formula, symmetry, case, functional, computed E_gap [eV]
ordered Hf₂ZrSi₀.₅Ge₀.₅O₈, No. 115, -, PBEsol, 3.82
Ti₂ZrPb₃O₉, No. 99, "(001) in-plane biaxial strain of +2%, no out-of-plane cell relaxation", HSE06, 3.01
Nb₂CN, No. 25, +2% equibiaxial strain in (100), BLYP, 0.00
L10 PtFe, No. 123, -, revPBE, 0.00